Simulation summary

| Formula | Space group | Case | Theory | Remark | Formation energy [eV] |
|---|---|---|---|---|---|
| Fe2Co2PtNi3 | #25 | neutral nickel on the cobalt site (NiCo) (next to 2 Co, 4 Fe, 4 Ni and 2 Pt), 32-atom supercell, referenced to the pure elements | PET-OMat-S (machine-learned potential) | - | -0.10 |
| IrAgBi2O8 | #10 | neutral oxygen-site vacancy (VO) (site 2 of 3), 24-atom supercell, referenced to the pure elements | MACE-MPA-0 (machine-learned potential) | doubtful | 1.21 |